DFT results

formula & method & remark & E$_{segr}$ vs the solute in its ground-state site in bulk Nb (<0 = bound) [eV] \\
\hline
C diffusion along the Σ3(111)[1-10] symmetric tilt GB in bcc Nb & r²SCAN & this method missed its lab check; a lower structure of the clean boundary exists & -0.52 \\